Computed values

| Crystal | Symmetry | Case | Theory | Result | measured |
|---|---|---|---|---|---|
| YCu2Ge2 | I4/mmm | (112) surface | r2SCAN+rVV10 | WF 4.42 eV | - |
| K6PbSe4 | P63mc | - | DFT-r2SCAN | bulk modulus 17 GPa | - |
| β-tricalcium dinitride | - | - | DFT-HSE06 | calculated band-gap energy 1.72 eV | Ca3N2 (α, anti-bixbyite, Ia-3): band gap 1.55 eV |
| Mg16ZnAl12 | I-43m, No. 217 | - | DFT-r2SCAN | mean atomic volume 19.5 A^3/atom | - |
| Ag2CdSnTe4 | I-42m, No. 121 | - | DFT-HSE06 | calculated band-gap energy 0.57 eV | - |
| Bi3AsTe6 | Pm, No. 6 | - | r2SCAN+rVV10 | ρ 7.29 g/cm^3; decomposition energy ΔEd (compound minus competing phases) 17 meV atom⁻¹; E_coh 2.76 eV atom⁻¹ | - |
| CdWN2 | P63/mmc | - | DFT-r2SCAN | ρ 11.89 g/cm^3; decomposition energy ΔEd (compound minus competing phases) 171 meV atom⁻¹; E_coh 4.84 eV atom⁻¹; density of states at the Fermi level 0.10 per eV per atom | - |
| ZnBe2Te3 | Cc, No. 9 | - | HSE06 with spin-orbit coupling where it matters, at 300 K | valence-band DOS effective mass md* from HSE06 0.60 m_e | - |